{"formula": "Ba2SnPbS4", "sg": "P21", "xc": "DFT-PBE", "enthalpy of mixing ΔH_mix from the P21/c end members BaSnS₂ and BaPbS₂ [meV/atom]": 2.314}